{"formula": "SrSbAsO6", "sg": "P312, #149", "case": "Cu_i^0, 27-atom cell", "xc": "DFT (PBEsol)", "computed largest spacing between adjacent energy levels near the Fermi level [eV]": 1.517, "computed occupied-unoccupied gap [eV]": 0.000}
{"formula": "AlGa2P2As", "sg": "P3m1, #156", "case": "P_As^0 (next to 1 Al and 3 Ga), 36-atom cell", "xc": "HSE06 hybrid DFT", "computed largest spacing between adjacent energy levels near the Fermi level [eV]": 2.127, "computed occupied-unoccupied gap [eV]": 2.127}
{"formula": "SnCdCu2SSe3", "sg": "Cm, #8", "xc": "SG4", "computed largest spacing between adjacent energy levels near the Fermi level [eV]": 0.303, "computed occupied-unoccupied gap [eV]": 0.017}
{"formula": "rhombohedral potassium niobate", "sg": "R3m, #160", "case": "Y_Nb, 1 in 7", "xc": "DFT-LDA", "computed largest spacing between adjacent energy levels near the Fermi level [eV]": 2.290, "computed occupied-unoccupied gap [eV]": 0.000}
{"formula": "Mg3Zn5O8 (magnesium zinc oxide)", "sg": "Fmm2, #42", "case": "Cu_Mg (site 2 of 2), 1 in 6", "xc": "r²SCAN+D3(BJ)", "computed largest spacing between adjacent energy levels near the Fermi level [eV]": 1.198, "computed occupied-unoccupied gap [eV]": 1.198}
{"formula": "HgTeO3 (mercury(II) tellurite)", "sg": "P-1, #2", "xc": "HSE06 hybrid DFT", "computed largest spacing between adjacent energy levels near the Fermi level [eV]": 3.720, "computed occupied-unoccupied gap [eV]": 3.720}
{"formula": "Sb2Se2Te", "sg": "R3m, #160", "xc": "DFT-LDA", "computed largest spacing between adjacent energy levels near the Fermi level [eV]": 0.327, "computed occupied-unoccupied gap [eV]": 0.327}
{"formula": "SnPS3", "case": "Tl substituting for Sn in a sheet, 16.7% Tl", "xc": "HSE06 hybrid DFT", "remark": "doubtful: the k-mesh, or the interpolation on it, may be too coarse", "computed largest spacing between adjacent energy levels near the Fermi level [eV]": 1.789, "M_tot per cell [μ_B]": 1, "largest atomic spin magnetic moment [μ_B]": 0.088}